First-principles data

InAl7N8 (Cm, #8), interstitial Au atom, ordered phase of the alloy
functional: r2SCAN
r_min(Au–N), charge state q = +1: 2.00 Å